Calculated properties

otherwise clean Si(001)-(2×1) surface, reaction SiH2* → SiH* + H* (decomposition of an adsorbed fragment; the group's H moves to a surface Si atom that is bonded to its site) bridging neighbouring atoms of two dimers in one row (Si and Si), 2.36 nm² cell by transition-state theory on rev-vdW-DF2//r2SCAN+rVV10 (remark: r2SCAN+rVV10 missed its lab check on barriers; the reference surface relaxed to a lower form) → log10 of the rate constant in s⁻¹ at 400 °C 7.9, log10 of the rate constant in s⁻¹ at 600 °C 9.1, log10 of the rate constant in s⁻¹ at 800 °C 9.9, log10 of the rate constant in s⁻¹ at 1000 °C 10.4